{"formula": "SiBiTe3", "case": "2D sheet", "xc": "r2SCAN+D4", "ionization potential [eV]": 5.51}
{"formula": "Ca7Pd2Au2", "sg": "Imm2", "case": "(010) surface, 15.2 Å film", "xc": "r²SCAN", "density of states within about 0.2 eV of the Fermi level [states/eV per atom]": 0.546}
{"formula": "tetragonal Ga2BAs3", "sg": "I-4m2", "case": "(100) surface, slab thickness = 3.8 Å", "xc": "DFT-LDA", "electron affinity [eV]": 4.00}
{"formula": "orthorhombic Li3Zn5Ag6", "sg": "Amm2", "xc": "DFT-LDA", "theoretical band gap [eV]": 0.00}
{"formula": "cubic Rh2ZnGe", "sg": "Fm-3m", "case": "(110) surface, slab thickness = 4.2 Å", "xc": "PBEsol+DMFT", "largest lasting moment of a d shell in the paramagnet [μB]": 0.064, "largest instantaneous moment of a d shell [μB]": 1.135, "mass enhancement of the quasiparticles": 1.131}
{"formula": "Ba3ScZr2O9", "sg": "P-3m1", "case": "neutral O vacancy (next to 2 Zr), 30-atom cell, from the pure elements", "xc": "SevenNet-0 (machine-learned potential)", "defect formation energy [eV]": 0.64}
{"formula": "cubic Nb3Ir", "sg": "Pm-3n", "case": "substitutional Rh impurity at the Nb site (Rh_Nb), on 1 of 24 sublattice sites", "xc": "r2SCAN+SOC", "density of states within about 0.4 eV of the Fermi level [states/eV per atom]": 0.703}
{"formula": "hexagonal CrMo2CN2", "sg": "P-6m2", "xc": "optB88-vdW", "density of states within about 0.4 eV of the Fermi level [states/eV per atom]": 0.606}
{"formula": "Li2Ga2SeS3", "sg": "C2", "xc": "AM05", "remark": "doubtful: it includes the strain energy of another functional's geometry", "energy of mixing from LiGaS2 and LiGaSe2 in the I-42d structure [meV/atom]": 3.119}
{"formula": "monoclinic H2V2O5", "sg": "C2/m", "case": "(100) surface, slab thickness = 6.0 Å", "xc": "MACE-MPA-0 (machine-learned potential)", "surface energy [J/m²]": 0.54}
{"formula": "UHg2", "sg": "P6/mmm", "case": "(10-10) surface, 4.4 Å film", "xc": "WC", "density of states within about 0.2 eV of the Fermi level [states/eV per atom]": 2.326, "spin polarisation near the Fermi level [%]": 46.45, "largest spin moment on one atom [μB]": 2.858}
{"formula": "monoclinic TaNb2Al9", "sg": "C2/m", "xc": "PET-OMat-S (machine-learned potential)", "volume [Å³ per atom]": 16.0}
{"formula": "orthorhombic HfNi2Ru4Zn", "sg": "Amm2", "xc": "MACE-MPA-0 (machine-learned potential)", "energy of formation [eV per atom]": -0.07}
{"formula": "hexagonal CoNb3S6", "sg": "P6322", "case": "substitutional Sn impurity at the Nb site (Sn_Nb) (site 1 of 2), on 1 of 12 sublattice sites", "xc": "BEEF-vdW", "remark": "doubtful: it includes the strain energy of another functional's geometry", "substitution energy [eV]": 4.73}
{"formula": "monoclinic Ag7Cu2In3", "sg": "Pm", "case": "substitutional Sn impurity at the In site (Sn_In) (12-fold site), on 1 of 9 sublattice sites", "xc": "vdW-DF2", "remark": "doubtful: it includes the strain energy of another functional's geometry", "substitution energy [eV]": -0.13}
{"formula": "monoclinic AgIBr2", "sg": "C2/m", "case": "(100) surface, slab thickness = 7.4 Å", "xc": "LDA (VWN)", "remark": "doubtful: it includes the strain energy of another functional's geometry", "surface energy [J/m²]": 0.15}
{"formula": "Ba2TbSbO6", "sg": "Fm-3m", "xc": "PBEsol+SOC", "net moment [μB per atom]": 0.59}
{"formula": "orthorhombic CoPd5", "sg": "Cmmm", "case": "(100) surface, slab thickness = 5.7 Å", "xc": "GGA-PBEsol", "net moment [μB per atom]": 0.65}
{"formula": "trigonal TaMo4CN4", "sg": "P3m1", "xc": "r2SCAN+D3(BJ)", "density of states within about 0.4 eV of the Fermi level [states/eV per atom]": 0.391}
{"formula": "tetragonal Sc5Ag4In", "sg": "P4/mmm", "xc": "r2SCAN-L", "density of states within about 0.4 eV of the Fermi level [states/eV per atom]": 0.952}
{"formula": "rhombohedral Cs5CuSb2", "sg": "R-3m", "case": "(11-20) surface, slab thickness = 12.7 Å", "xc": "DFT-LDA", "ionization potential [eV]": 1.55}
{"formula": "orthorhombic Sr2Au4ZnSi3", "sg": "C222", "xc": "HSE", "density of states within about 0.4 eV of the Fermi level [states/eV per atom]": 0.329}
{"formula": "tetragonal Y2Rh5P2", "sg": "P4/mmm", "case": "substitutional Te impurity at the P site (Te_P), on 1 of 8 sublattice sites", "xc": "mBEEF", "density of states within about 0.4 eV of the Fermi level [states/eV per atom]": 0.430}
{"formula": "K2SbBr5", "sg": "C2", "case": "(001) surface, 15.7 Å film", "xc": "DFT-LDA", "electron affinity [eV]": 4.35}